DFT results

Task: estimate the r2SCAN meta-GGA result for RbY(SeO3)Cl2 [P-1].
Answer: modulus of rigidity 13.2 GPa, Young's modulus of elasticity 34.4 GPa, Poisson ratio 0.30, mass density 3.19 g/cm³, K 23.0 GPa and A^U 5.5

Task: estimate the r2SCAN meta-GGA result for Sr3Ta4O12 [Im-3].
Answer: modulus of rigidity 111 GPa, Young's modulus of elasticity 280 GPa, Poisson ratio 0.26, mass density 7.68 g/cm³, K 193 GPa and A^U 0.48